DFT results

Compound  Space group  Method  Remark  Result
monoclinic Ba10Sn5Te14S6  Pm, no. 6  r2SCAN+rVV10  -  electron occupation of the 5p subshell per barium atom 6.0; centroid of the occupied Ba 5p PDOS (E_VBM = 0) -12.61 eV; electron occupation of the 5s subshell per tin atom 1.3; centroid of the occupied Sn 5s PDOS (E_VBM = 0) -7.58 eV; electron occupation of the 5p subshell per tin atom 2.2; electron occupation of the 5s subshell per tellurium atom 1.8
hexagonal Y3Mg3AgAl2  P-62m, no. 189  r²SCAN  metallic, and in good metals electrons carry most of the heat  Pugh ratio (K/G) 1.56; speed of longitudinal sound waves 5.39 km s⁻¹; transverse wave speed c_T 3.17 km s⁻¹; average elastic wave velocity v_m 3.51 km s⁻¹; θ_D 365 K; κ_L,min 0.79 W/(m K)
orthorhombic CaNi2Al10  Cmcm, no. 63  r²SCAN  -  L* value 86; color coordinate a* 0.00; b* coordinate in CIELAB colour space 1; chroma (C*_ab) 1
hexagonal Sc3CuC2  P63/mmc, no. 194  r²SCAN  metallic, and in good metals electrons carry most of the heat  Pugh ratio (K/G) 1.83; speed of longitudinal sound waves 6.42 km s⁻¹; transverse wave speed c_T 3.61 km s⁻¹; average elastic wave velocity v_m 4.01 km s⁻¹; θ_D 482 K; κ_L,min 1.2 W/(m K)
Sc2Rh3Au3  Pmmm  r²SCAN  metallic, and in good metals electrons carry most of the heat  Pugh ratio (K/G) 2.38; speed of longitudinal sound waves 4.60 km s⁻¹; transverse wave speed c_T 2.39 km s⁻¹; average elastic wave velocity v_m 2.67 km s⁻¹; θ_D 315 K; κ_L,min 0.82 W/(m K)
triclinic RbAuSiH6  P1, no. 1  r²SCAN  -  closest Si–H contact distance 1.47 Å; closest Au–H contact distance 1.64 Å; closest Rb–H contact distance 2.72 Å
cubic LaYCuAg  F-43m, no. 216  r²SCAN  -  Re(ε) at 633 nm -5.1; absorptive part ε_2 of the complex permittivity for 633 nm light 8.6
AgZnGa5  C2/c  r²SCAN  -  average volume per atom 18.0 Å³ per atom
orthorhombic SmCoSb3  Pbcm, no. 57  r²SCAN  -  electron occupation of the 5p subshell per antimony atom 3.4; Sb 5p-band center vs. E_F (occupied states) -3.25 eV
rhombohedral Ca7SeBr12  R-3, no. 148  r2SCAN+rVV10  -  electron effective mass in the ab plane 0.78 m0; electron effective mass along c 0.91 m0
monoclinic AgHg2TcF6  P2/m, no. 10  HSE06  -  calculated E_g 0.00 eV
monoclinic La6Ir2C  P21/c, no. 14  r²SCAN  -  unscreened plasma frequency 1.61 eV; v_F,rms 1.72 ×10⁵ m/s; electrical resistivity times electron MFP 35.2 ×10⁻¹⁶ Ω m²; ω_p,min 1.49 eV; plasma frequency along the direction where it is highest 1.80 eV; resistivity scaling figure of merit ρλ for the best axis 29.9 ×10⁻¹⁶ Ω m²
tetragonal SrPt3Ge  P4/nmm, no. 129  r²SCAN  -  rigidity modulus 55.3 GPa; modulus of elasticity 146 GPa; Poisson's ratio ν 0.32; density 12.8 g/cm³; bulk modulus B 130 GPa; universal elastic anisotropy (A_U) 0.32
monoclinic GaAl2Te3  C2/m, no. 12  HSE06  -  calculated direct gap E_g^dir 2.02 eV; calculated E_gap with SO coupling 1.91 eV; calculated spin-orbit-corrected direct band-gap energy 1.96 eV
Mg2AlTi3S8  R-3m  r²SCAN  -  worst-axis resistivity scaling figure of merit ρ_0 × λ 531 ×10⁻¹⁶ Ω m²; current spin polarization 100 %
orthorhombic LiYbPd2Sn4  Amm2, no. 38  r²SCAN  -  N_5d(E_F) of Yb in states/(eV·Yb atom) 0.40; N_4f(E_F) of Yb in states/(eV·Yb atom) 0.91; N_4d(E_F) of Pd in states/(eV·Pd atom) 0.17; N_5s(E_F) of Sn in states/(eV·Sn atom) 0.083; N_5p(E_F) of Sn in states/(eV·Sn atom) 0.32
hexagonal Y10Ge3Sb3  P-62m, no. 189  r²SCAN  -  Re(ε) at 633 nm 4.9; absorptive part ε_2 of the complex permittivity for 633 nm light 16
orthorhombic Ru2PdGa3  Cmmm, no. 65  r²SCAN  -  average interband ε₂ between 800 and 2500 nm 17
tetragonal Hf4CN  I41md, no. 109  r²SCAN  -  closest Hf–N contact distance 2.23 Å; closest Hf–C contact distance 2.26 Å
triclinic CuMn7(PO4)12  P1, no. 1  r2SCAN+U  -  spontaneous magnetization 0.060 T; spin polarization P at the Fermi energy 79 %
rhombohedral ScInSeS  R3m, no. 160  r²SCAN  -  Sc-site V_zz 0.51 ×10²¹ V/m²; EFG asymmetry (Sc) 0.00; magnitude of the Sc quadrupole coupling constant 2.72 MHz; highest-frequency Sc NQR line 0.583 MHz; In-site V_zz -3.89 ×10²¹ V/m²; EFG asymmetry (In) 0.00
ScPtGaGe  Amm2  r²SCAN  -  closest Ga–Ge contact distance 2.54 Å; closest Pt–Ga contact distance 2.55 Å; closest Pt–Ge contact distance 2.57 Å; closest Sc–Pt contact distance 2.79 Å
monoclinic LaAg2BiS4  P2/m, no. 10  r²SCAN  -  dE_g/dP -54.0 meV/GPa; calculated V(dE_g/dV) 3.28 eV; calculated volume deformation potential of the minimum direct band gap 0.74 eV; bulk modulus B 60.7 GPa
K3Na3VCl8  R-3m  r2SCAN+U+rVV10 shifted to the HSE06 gap  -  long-wavelength refractive index 1.59; electronic part of the relative permittivity (ε_el) 2.51; refractive index n (λ = 589 nm) 1.60; optical anisotropy Δn in the long-wavelength limit 0.005; optical anisotropy Δn (589 nm) 0.005; Abbe number (ν_d) 49
trigonal Ac3ZnFe2O9  P-3m1, no. 164  r2SCAN+U  -  electron occupation of the 3d subshell per zinc atom 9.9; Zn 3d-band center vs. E_F (occupied states) -5.56 eV; electron occupation of the 3d subshell per iron atom 5.6; Fe 3d-band center vs. E_F (occupied states) -6.44 eV; electron occupation of the 6d subshell per actinium atom 1.0; Ac 6d-band center vs. E_F (occupied states) -3.76 eV
monoclinic Na6ICl5  C2/m, no. 12  r2SCAN+rVV10  -  energy above the ground-state hull 26 meV/atom; cohesive energy (E_coh) 3.24 eV per atom; density 2.60 g/cm³; DFT+SOC formation energy -2.006 eV per atom
monoclinic Ag5InF8  C2/m, no. 12  r²SCAN  -  11 component of the elastic stiffness tensor in Voigt notation 50.3 GPa; 12 component of the elastic stiffness tensor in Voigt notation 34.7 GPa; 13 component of the elastic stiffness tensor in Voigt notation 37.0 GPa; 22 component of the elastic stiffness tensor in Voigt notation 93.6 GPa; 23 component of the elastic stiffness tensor in Voigt notation 54.4 GPa; 33 component of the elastic stiffness tensor in Voigt notation 75.3 GPa
monoclinic Tl3Ce2NdS6  C2/m, no. 12  r2SCAN+rVV10  -  electron effective mass at 5° from the a axis 5.9 m0; electron effective mass at 5° from the normal to the ab plane 7.7 m0; effective electron mass in the b direction 8.9 m0
Zr6O  P-31m  r²SCAN  -  mean Zr Bader volume 22.1 Å3; mean O Bader volume 10.4 Å3
triclinic C9H14CdN3NaO10  P-1, no. 2  HSE06  -  calculated direct gap E_g^dir 6.36 eV; calculated E_gap with SO coupling 6.28 eV
orthorhombic Y2GaTe  Cmcm, no. 63  r2SCAN+rVV10  -  mean Bader effective charge Q_B of Y 1.57 e; mean Bader effective charge Q_B of Ga -1.64 e; mean Bader effective charge Q_B of Te -1.50 e
monoclinic KBe2ScF8  C2/m, no. 12  r²SCAN  -  magnitude of the Be quadrupole coupling constant 0.581 MHz; highest-frequency Be NQR line 0.291 MHz; Sc-site V_zz -1.53 ×10²¹ V/m²; EFG asymmetry (Sc) 0.46; magnitude of the Sc quadrupole coupling constant 8.13 MHz; highest-frequency Sc NQR line 1.70 MHz